First-principles data

B₃CMn₈ [No. 89] by PET-OMat-S (machine-learned potential) => B0 238 GPa
Pb₅STe₄ [No. 12] by SevenNet-l3i5 (machine-learned potential) => B0 39 GPa
Al₃CuRh [No. 107] by MACE-MPA-0 (machine-learned potential) => B0 112 GPa
Ba₂CaPbS₄ [No. 10] by PET-OMat-S (machine-learned potential) => B0 46 GPa
Ga5P3Sb2 [I-4m2] by PET-OMAD-S (machine-learned potential) => B0 65 GPa
BeHgMg₂Se₄ [No. 160] by PBEsol => B0 52 GPa
ILa₃O₄ [No. 123] by PBEsol => B0 58 GPa
AsBrSe [No. 11] by rVV10 => B0 26 GPa
N₄NbSc₃ [No. 65] by PBEsol => B0 245 GPa
Ga₄InMgS₈ [No. 216] by PBEsol => B0 75 GPa
As₄Co₄S₃Se [No. 146] by PBEsol => B0 155 GPa
Si₇Sn₃ [No. 160] by MACE-MPA-0 (machine-learned potential) => B0 74 GPa
Mn₂O₆Y [No. 162] by r2SCAN => B0 173 GPa
F₄H₂Hg [No. 12] by optB88-vdW => B0 37 GPa
Na2BaO2 [P-3m1] by MACE-MPA-0 (machine-learned potential) => B0 51 GPa
Ca₂InNi₂ [No. 71] by PBEsol => B0 64 GPa
LiHfPtIn [F-43m] by PET-OMAD-S (machine-learned potential) => B0 134 GPa
C₃Si₂Sn₃ [No. 156] by MACE-MPA-0 (machine-learned potential) => B0 105 GPa
CdIn₂N₄Si [No. 121] by PBEsol => B0 158 GPa
CLu₂Zn [No. 194] by PBEsol => B0 73 GPa
RhTaTiV [No. 216] by PET-OMAD-S (machine-learned potential) => B0 185 GPa
Nb₄TaW [No. 65] by r2SCAN => B0 197 GPa
GaInIr₂ [No. 123] by MACE-MPA-0 (machine-learned potential) => B0 209 GPa
CuIn₃Mg₃Rh₂ [No. 189] by PET-OMat-S (machine-learned potential) => B0 84 GPa
BaCl₂O₄Sb₂Sr [No. 38] by MACE-MPA-0 (machine-learned potential) => B0 41 GPa
Mg₅PdSn [No. 123] by HISS => B0 54 GPa
CdHgTe₄Zn₂ [No. 111] by PBEsol => B0 46 GPa
Rb2InScS4 [P-3m1] by PBEsol => B0 50 GPa
MgZn3Se2Te2 [P3m1] by PBEsol => B0 51 GPa
MoNb₂Ni₃Ti₆ [No. 65] by PET-OMat-S (machine-learned potential) => B0 142 GPa
Ca3In2Ge [Cmmm] by PBEsol => B0 41 GPa
SrCd5O6 [C2/m] by MACE-MPA-0+D3(BJ) (machine-learned potential) => B0 115 GPa